| crystal | space group | system | functional | formation enthalpy [eV] |
|---|---|---|---|---|
| BaPtSi | #198 | neutral Pt vacancy, 24-atom simulation cell, with respect to the elemental phases | PBE | 3.00 |